DFT results

- Ba3SrGe2O8 (P-3m1): r2SCAN bulk modulus 74 GPa
- Sc2MnO4 (Fd-3m, cubic): r²SCAN+U shear modulus 68.4 GPa, Young's modulus 179 GPa, Poisson ratio 0.31, density 4.01 g/cm³, hydrostatic bulk modulus 157 GPa, universal anisotropy index 0.32
- SrMoF6 (P-1): r²SCAN+U formation energy -3.32 eV/atom
- ZrK2RbF7 (Cm, monoclinic): r2SCAN quadrupole coupling size (K) 3.46 MHz, highest NQR line (K) 1.81 MHz, field gradient Vzz (Zr) -1.37 ×10²¹ V/m², field gradient's asymmetry (Zr) 0.82, quadrupole coupling size (Zr) 5.84 MHz, highest NQR line (Zr) 1.59 MHz